First-principles data

formula, symmetry, system, method, result
A15 elemental iron, -, "V_Fe (q = 0) defect (12-fold site), 32-atom supercell", r2SCAN, mean outward relaxation of the nearest neighbours around the defect 0.002 angstrom; maximum host-atom displacement 0.014 angstrom
Co2Te2ClBr, Pmm2, -, r2SCAN, magnetic moment per atom 0.0 μB per atom